r²SCAN gives Li2CuIn2 [R-3m] an average energy of a set of vacancies of 0.16 eV.
r²SCAN predicts that ErPtSm [Pnma] has an average energy of a set of vacancies of 1.70 eV.
r²SCAN gives Mn2Ni [I4/mmm] an average energy of a set of vacancies of 1.29 eV.
r²SCAN predicts that Ag2CdIn [Pmm2] has an average energy of a set of vacancies of 0.29 eV.
r²SCAN predicts that hexagonal iron monostannide has an average energy of a set of vacancies of 1.11 eV.
r²SCAN predicts that Ga2GeRh5 [Pbam] has an average energy of a set of vacancies of 1.30 eV.
r²SCAN gives GeScV [I4/mmm] an average energy of a set of vacancies of 2.33 eV.
r²SCAN predicts that FeMn3Si4 [R3] has an average energy of a set of vacancies of 1.37 eV.
r²SCAN predicts that TiTa3C4 [Pm-3m] has an average energy of a set of vacancies of 1.93 eV.
r²SCAN gives CaNiSi [P4/nmm] an average energy of a set of vacancies of 1.41 eV.
r²SCAN predicts that Fe3Rh [P4/mmm] has an average energy of a set of vacancies of 2.03 eV.
r2SCAN+rVV10 predicts that Al2CaNi3 [P6/mmm] has an average energy of a set of vacancies of 1.72 eV.
r²SCAN gives Hf2TcFe3 [P63/mmc] an average energy of a set of vacancies of 3.09 eV.
r²SCAN gives CuGa2Li2 [R-3m] an average energy of a set of vacancies of 0.22 eV.
r²SCAN gives AlGe3Sr2 [Pnma] an average energy of a set of vacancies of 1.15 eV.
r²SCAN gives Al2NiRh [P4/mmm] an average energy of a set of vacancies of 1.16 eV.
r²SCAN predicts that Rh3Zn2Zr [P-3m1] has an average energy of a set of vacancies of 1.66 eV.
r²SCAN predicts that Ag4In [Pnma] has an average energy of a set of vacancies of 0.41 eV.
r²SCAN predicts that Al20Cr2Zr [Fd-3m] has an average energy of a set of vacancies of 0.45 eV.
r²SCAN predicts that Si4Sm2W3 [P21/c] has an average energy of a set of vacancies of 1.95 eV.
r²SCAN predicts that Al4CoU [P-62m] has an average energy of a set of vacancies of 1.33 eV.
r2SCAN+rVV10 gives RuSi2Sr [P21/m] an average energy of a set of vacancies of 1.96 eV.
r2SCAN+rVV10 predicts that FeB-type TiSi [Pnma] has an average energy of a set of vacancies of 2.42 eV.
r2SCAN+rVV10 gives anti-Th3P4-type La4Sb3 an average energy of a set of vacancies of 1.65 eV.
r²SCAN gives FeCo2Ga3 [P4/mmm] an average energy of a set of vacancies of 0.25 eV.
r²SCAN predicts that AlGdNi2 [Pmma] has an average energy of a set of vacancies of 1.64 eV.
r2SCAN+rVV10 predicts that BiK2Sn [Pbcm] has an average energy of a set of vacancies of 0.61 eV.
r²SCAN gives Sc2Ni3Ge4 [Cmce] an average energy of a set of vacancies of 1.08 eV.
r²SCAN predicts that Fe5GeNi6 [Immm] has an average energy of a set of vacancies of 1.38 eV.
r²SCAN predicts that In3Pt12Ti [P4/mmm] has an average energy of a set of vacancies of 1.07 eV.
r²SCAN gives ordered V3Ge0.5Si0.5 [Pm-3] an average energy of a set of vacancies of 2.26 eV.
r²SCAN gives Al2Dy5In [I4/mcm] an average energy of a set of vacancies of 1.73 eV.